According to TM, Al5Pt4Cu (space group P4/m) has a near-Fermi-level density of states (DOS, window half-width ≈ 0.2 eV) of 0.319 states/eV per atom.

At the B1WC level, K2RbCsI4 (space group P2/m) (at 1 GPa) shows a computed direct band gap of 4.974 eV.

At the DFT (r2SCAN) level, AlNb2TaB8 (space group P6/mmm) shows a near-Fermi-level density of states (DOS, window half-width ≈ 0.4 eV) of 0.233 states/eV per atom.

According to DFT-PBEsol, Zn2Au2LuMg (space group P-3m1) has a resistivity–mean free path product in the basal plane of 10.30 10⁻¹⁶ Ω m², a c-axis resistivity scaling figure of merit (ρ0λ) of 11.78 10⁻¹⁶ Ω m², a Voigt-Reuss-Hill Poisson ratio ν_VRH of 0.337, a polycrystalline longitudinal sound velocity of 3.579 km/s, an isotropic aggregate VS of 1.774 km/s and a Debye temperature from elastic constants of 226.5 K.

At the MACE-MPA-0 (machine-learned potential) level, Ga3NAs2 (space group P3m1) (+2.4% biaxial strain in the (10-10) plane, other dimensions held) (remark: without LO-TO splitting) shows a top zone-centre optical mode of 488 cm-1.

According to hybrid DFT (HSE06), Sn2Cd2S3Se (space group Cm) (on the lattice of Sn2Pb2S3Se) has a computed direct band gap of 1.343 eV.

At the r²SCAN+rVV10 level, Sr2LaBiO6 (space group R-3) shows a hole effective mass (harmonic mean over directions) of 1.536 m_e.

At the PET-MAD-S 1.6 (machine-learned potential) level, IrNbTa2 (space group Fm-3m) (remark: without LO-TO splitting) shows a top zone-centre optical mode of 231 cm-1.

At the PET-OMat-S (machine-learned potential) level, ordered MnS0.4Te0.6 (space group R3m) (remark: not the ground state) shows a V/N of 27.4 Å³/atom.

According to PBEsol on HSE06 bands + SOC, ordered Hf0.5Ti0.5S2 (space group P-3m1) (+2.4% biaxial strain in the (0001) plane) has a one-third of the trace of the hole mobility tensor at 300 K of 28.65 cm²/(V s) and a μp normal to the strained plane at 300 K of 59.02 cm²/(V s).

According to RS-DDH, Ga3InP2As2 (space group P3m1) (at 2 GPa) has a computed energy band gap of 1.33 eV.

According to DFT-PBEsol, ZrLuYP3 (space group Cmcm) (remark: doubtful: it relaxed to a cell whose proportions differ from the given one's by over 8%) has a bulk modulus B of 111 GPa.

At the DFT-PBEsol level, SrGeV2O8 (space group C2/m) shows an isotropic aggregate VS of 3.091 km/s and a Debye temperature from elastic constants of 426.8 K.

At the DFT (r2SCAN) level, Pb2AcNaSe2S2 (space group Imm2) (remark: doubtful) shows a mean high-frequency relative permittivity of 9.555 and an isotropically averaged refractive index n(λ → ∞) of 3.091.

According to GFN1-xTB (tight binding), ordered GaP0.8Sb0.2 (space group Imm2) (+1% biaxial strain in the (100) plane, other dimensions held) has a frequency of the lowest Γ-point optical mode (negative values denote imaginary frequencies) of 43.18 cm-1.

According to PET-MAD-S 1.6 (machine-learned potential), Ca2FeCo3Si2P2 (space group C2) (+2.4% biaxial strain in the (001) plane, other dimensions held) has a ΔE vs. the undeformed cell of 12.81 meV/atom and a direction-averaged in-plane stress σip (positive for tension) of 5.607 GPa.